DFT-r2SCAN run on Gd2MoO3(SeO3)3 (P-1) finished: splitting between the top valence band and the next same-spin band = 0.02 eV
DFT-r2SCAN run on RbBa2PtO4 (I4/mmm, #139) finished: splitting between the top valence band and the next same-spin band = 0.00 eV
r²SCAN+rVV10 run on KLi2OsBr8 (P-1, #2) finished: splitting between the top valence band and the next same-spin band = 0.06 eV
DFT-r2SCAN run on AgV2O6 (C2/c, #15) finished: splitting between the top valence band and the next same-spin band = 0.25 eV
r²SCAN+U run on K2MnU3O12 (R-3m, #166) finished: splitting between the top valence band and the next same-spin band = 0.00 eV
r²SCAN+U run on PuTiF6 (P-1) finished: splitting between the top valence band and the next same-spin band = 0.15 eV
DFT-r2SCAN run on AgZrSi2O7 (C2) finished: splitting between the top valence band and the next same-spin band = 0.19 eV
r²SCAN+U run on MgFeScO4 (Imma, #74) finished: splitting between the top valence band and the next same-spin band = 0.00 eV
DFT-r2SCAN run on Sr6Fe(CN2)2N3 (P21212, #18) finished: splitting between the top valence band and the next same-spin band = 0.00 eV
DFT-r2SCAN run on In2IrO6 (P42/mnm) finished: splitting between the top valence band and the next same-spin band = 0.00 eV
DFT-r2SCAN run on Ba2CuUO6 (I4/mmm) finished: splitting between the top valence band and the next same-spin band = 0.02 eV
r²SCAN+U run on ZnNiAlO4 (C2/c, #15) finished: splitting between the top valence band and the next same-spin band = 0.85 eV
r²SCAN+U+rVV10 run on Na3Tl3NiBr8 (R-3m) finished: splitting between the top valence band and the next same-spin band = 0.28 eV
r²SCAN+U+rVV10 run on monoclinic CoC2O4·2H2O finished: splitting between the top valence band and the next same-spin band = 0.00 eV
r²SCAN+U run on MnAuPaO6 (P42nm) finished: splitting between the top valence band and the next same-spin band = 0.00 eV
r²SCAN+U run on Cr4V2O9 (P-3c1, #165) finished: splitting between the top valence band and the next same-spin band = 0.00 eV